transition-state theory on r²SCAN+rVV10 predicts that the reaction O-[C6H15Si]* + MoCl5 → O-MoCl4* + [C6H15Si]Cl at a full inhibitor layer of butyl(dimethylamino)dimethylsilane (bound by SiMe2(nBu)(NMe2) + H* → SiC6H15* + C2H7N; 2.7 per nm²) on amorphous Al<sub>2</sub>O<sub>3</sub> with 7.2 OH/nm² (surface cell area 1.11 nm², p = 10 Pa) (remark: not checked against measurements; an unconfirmed saddle; one patch of a glass that a learned potential made; the slab has a lower form; with estimated vibrations) has a Arrhenius activation energy of the reaction from the adsorbed state (400 °C) of 1.80 eV, a log10 of the prefactor of the reaction from the adsorbed state in s⁻¹ (400 °C) of 10.3, a log10 of the rate constant of the reaction from the adsorbed state in s⁻¹ (400 °C) of -3.2, a log10 of the reverse rate constant in s⁻¹ (400 °C) of 2.6 and a log10 of the reaction probability per collision (400 °C) of -16.0.

DD-r²SCAN gives Mn on Ga's site in beta-Ga2O3 (space group C2/m) (on the Ga site with 6 O neighbours at a mean 2.00 Å, net spin 4 μB at charge 0 and 5 μB at charge -1) (remark: the host also self-traps holes; such values missed their lab check) an emission width at 0 K (hole capture at charge -1) of 0.61 eV.

HSE06-D3(BJ)//r²SCAN+rVV10 gives the reaction Cu* + 2 Cl* + CH3OH(g) → Cu vacancy + CuCl(OCH3)(g) + HCl(g) at a top Cu atom (originally bonded to 4 Cl) on (001) CuCl<sub>2</sub> (surface unit cell of 1.67 nm²) (remark: r2SCAN+rVV10 missed its lab check on which materials etch; a lower magnetic state may exist; its electronic state is in doubt) an overall reaction energy per atom removed of 4.37 eV.

r²SCAN+rVV10//rev-vdW-DF2 predicts that the reaction Ta(N(CH3)2)2N* → Ta(N(CH3)2)N* + N(CH3)2* on N-terminated ε-TaN(10-11) (remark: the same calculation in rev-vdW-DF2 missed its lab check) has an activation barrier from the adsorbed reactant of 1.14 eV.

r²SCAN+rVV10 predicts that the etch step (*O)3Si(CH3) + HF(g) → (*O)3SiF + CH4(g) (HF replacing CH3) on amorphous SiO2 with 4.1 Si-CH3 per nm² (starting geometry around one Si atom: Si-O bonds of 1.62, 1.64 and 1.67 Å, Si-C bond of 1.85 Å, in a cell of 1.45 nm²) (remark: may include the release of crowding strain; one patch of a glass that a learned potential made; one site of one small amorphous model) has a length of the new Si-F bond in the product of 1.58 Å.

HSE06 on r²SCAN+rVV10 geometries predicts that O-deficient Ge-doped monoclinic ZrO<sub>2</sub> (P21/c), 3.12% of cations replaced by Ge and 1.56% of O sites vacant without charge compensation (cell and ions relaxed to zero stress, single Zr<sub>31</sub>GeO<sub>63</sub> SQS cell) (remark: not checked against measurements) has an energy relative to the polar Pca21 phase of -51.0 meV per formula unit.

LAK on r²SCAN geometries predicts that a Ga atom (with a share of the trapped electrons; neighbours O at 1.92, 2.07 and 2.16 Å; H at 1.70 Å; nearest metal Ga at 2.54 Å; 1.17 Å from the defect) at an O vacancy holding one H (charge -1; as H on metal; the missing O was bonded to 2 Ga and 1 Zn; nearest metals Ga at 1.2 Å, Ga at 1.8 Å, Zn at 2.5 Å, Ga at 3.3 Å and Ga at 3.3 Å) in amorphous Ga-Zn-O with Ga:Zn = 5:1 (remark: such values missed their lab check; a learned potential made the glass; metals trap two of the electrons, and in HSE06 such forms are almost never as stable as charge +1; the sign means little, as η is near 1) has a quadrupole coupling C_Q of ⁷¹Ga of 22.8 MHz and a field-gradient asymmetry η of 0.89.

PBEsol gives koutekite (Cu<sub>5</sub>As<sub>2</sub>) (crystal structure from r2SCAN, cell edges c, a, b in order of increasing length) a ballistic conductance per area (across the (111) plane) of 0.563 ×10¹⁵ S/m².

r²SCAN+SOC + Boltzmann transport predicts that LaPd (space group Cmcm, No. 63) (remark: the same calculation in r2SCAN missed its lab check) has a phonon-limited resistivity at 373 K (along a) of 30.6 μΩ cm, a phonon-limited resistivity at 373 K (along b) of 39.8 μΩ cm, a phonon-limited resistivity at 373 K (along c) of 22.4 μΩ cm and a phonon-limited resistivity at 373 K (averaged over directions) of 29.3 μΩ cm.

r2SCAN predicts that the asymmetric 88° grain boundary (9 2 -1)/(-4 3 -19) in C11b WSi2 (remark: not checked against measurements) has a grain boundary energy of 2.33 J/m².

r²SCAN with half a core hole gives an O atom (of a hydroxyl; neighbours Ga at 2.12 Å (which has 5 O), In at 2.23 Å (6 O), In at 2.27 Å (5 O); H at 0.964 Å; 0.96 Å from the defect) at interstitial H (charge +1; as a hydroxyl; nearest metals In at 2.6 Å, Ga at 2.6 Å, In at 3.0 Å, Ga at 3.0 Å and Zn at 3.5 Å) in amorphous InGaZnO4 of low density (5.53 g/cm³) (remark: such values missed their lab check; a learned potential made the glass; includes a lasting rearrangement of the glass) a shift of the onset of the O K-edge absorption (relative to the same atom without the defect) of 2.19 eV and a shift of the centroid of the O K-edge absorption (relative to the same atom without the defect) of 1.18 eV.

r²SCAN-D4/SMD//B3LYP-D4 with 12 explicit outer waters gives the aqueous equilibrium [NbO(O2)(OH)2(H2O)2]⁻ + H2O2 ⇌ [NbO(O2)2(H2O)2]⁻ + 2 H2O (ligand, in any protonation state: peroxide) (remark: not checked against measurements, and ωB97M-V/SMD's mean absolute error on binding constants is 1.8 log units) a log10 of the equilibrium constant at 25 °C of 6.3.

rev-vdW-DF2//r²SCAN+rVV10 gives the reaction HfCl4 → HfCl3* + Cl* at a full inhibitor layer of pyridine (bound by pyridine → C5H4N* + ½ H2; 4.6 per nm²), less one molecule per cell, on pristine Mo(110) (1.54 nm² surface unit cell) (remark: not checked against measurements; the inhibitors move aside, over an unknown barrier) a reaction energy (from the separated reactants to the adsorbed products) of -0.80 eV.

rev-vdW-DF2 predicts that the reaction Ru(C2H5)Cp(CO)2* + O* → Ru(CH3CH)Cp(CO)2* + OH* on Ru(10-11) (remark: this method missed its lab check) has an activation barrier from the separately adsorbed reactants of 1.49 eV.

B3LYP-D4/C-PCM with no outer waters gives C<sub>3</sub>H<sub>7</sub>NO<sub>2</sub> in an aqueous medium (singlet, protonated at amine N; ligand, in any protonation state: β-alaninate) a N-H bond length of the most positive H of 1.027 Å and a zero-point energy of 287.7 kJ/mol.

PBEsol on rescaled r²SCAN geometries (VASP) gives As on Ge's site at the extrinsic stacking fault on (111) in Ge (space group Fd-3m) (charge +1, relative to its site in the bulk) (remark: not checked against measurements) a site energy (1.2 Å from the fault's middle, in cubic stacking) of -0.010 eV and a site energy (2.0 Å from the fault's middle, in hexagonal stacking) of -0.033 eV.

r²SCAN+rVV10 gives one V atom on free-standing monolayer 1H-WS2 with one S vacancy in the upper face (at the transition state for passing through) a deformation energy of the sheet of 5.80 eV.

r²SCAN+rVV10 gives polar orthorhombic (Pca21) HfO<sub>2</sub> with 50% Zr on the cation sites, the dopants filling adjacent cation planes in turn, normal to the a axis (variable-cell relaxation to zero stress, Hf<sub>16</sub>Zr<sub>16</sub>O<sub>64</sub> supercell) a mean Bader charge of Zr of 2.69 e, a mean Bader charge of Hf of 2.73 e and a mean Bader charge of O of -1.36 e.

PBE0-D3(BJ)//ωB97X-D3(BJ) gives the gas-phase dissociative electron attachment e⁻ + Ta(NEt)Cl3 → TaCl3 + NEt⁻ (remark: not checked against measurements; a ground state's spin is unsure) a thermochemical threshold energy at 0 K of 5.87 eV.

transition-state theory on ωB97M-V//r²SCAN+rVV10 gives AsH3 adsorbed on amorphous Si<sub>3</sub>N<sub>4</sub> film surface with NH<sub>2</sub> and NH site densities of 4.3 and 4.3 nm⁻², respectively (1.16 nm² surface unit cell) (remark: not checked against measurements; one patch of a glass that a learned potential made; the slab has a lower form) a Arrhenius activation energy of molecular desorption (250 °C) of 0.30 eV, a log10 of the rate constant of molecular desorption in s⁻¹ (150 °C) of 11.3, a log10 of the rate constant of molecular desorption in s⁻¹ (250 °C) of 12.0, a log10 of the rate constant of molecular desorption in s⁻¹ (350 °C) of 12.4 and a log10 of the rate constant of molecular desorption in s⁻¹ (450 °C) of 12.7.

HSE06-D3(BJ)//r²SCAN+rVV10 gives the reaction Si-H* + Ru(EtCp)(dmpd) → Si-Ru(EtCp)* + Hdmpd (Ru(EtCp)(dmpd) = (2,4-dimethylpentadienyl)(ethylcyclopentadienyl)ruthenium) on dimerized Si(100)-(2×1) surface saturated with one H atom per dimer atom (1.18 nm² surface unit cell) (remark: r2SCAN+rVV10 missed its lab check on barriers; crowded by its periodic images) an activation barrier (from the adsorbed state) of 1.72 eV and a transition-state energy (relative to the separated reactants) of 0.94 eV.

PBE0-D3(BJ)/SMD//B3LYP-D4 gives water attack on the SiN_x model cluster Si(NH<sub>2</sub>)F<sub>2</sub>-NHSiH<sub>3</sub> in the aqueous phase with rupture of the Si–N bond (associative pathway in pure water, 3 extra explicit H2O) (remark: this method missed its lab check; in ωB97M-V/SMD it lies below a neighboring minimum, so is no barrier from that side) a Gibbs energy of the third transition state relative to the separated reactants (2 H transfers, 25 °C) of 23.8 kJ/mol.

scalar-relativistic r²SCAN predicts that the Al + Ir system (two neutral atoms in free space) (lowest electronic state found, unrestricted calculation) has a net number of unpaired spins (0.6 Å apart) of 2, a net number of unpaired spins (0.7 Å apart) of 2, a net number of unpaired spins (0.8 Å apart) of 2, a net number of unpaired spins (0.9 Å apart) of 2, a net number of unpaired spins (1 Å apart) of 0.00 and a net number of unpaired spins (1.1 Å apart) of 0.00.

r²SCAN+rVV10 gives the reaction O-H* + AlMe3 → O-AlMe2* + CH4 (first ligand exchange) on hydroxylated monoclinic HfO2(001), with 7.6 bridging OH per nm² (1.06 nm² surface cell) (remark: not checked against measurements) an adsorption energy before reaction (negative if bound) of -1.86 eV, a reaction energy (from the separated reactants to the separated products) of -2.39 eV, a reaction energy (from the separated reactants to the separated products, at the best site found) of -3.35 eV, a reaction energy (from the separated reactants to the adsorbed products, before desorption) of -2.67 eV and a desorption energy of the gaseous product of 0.28 eV.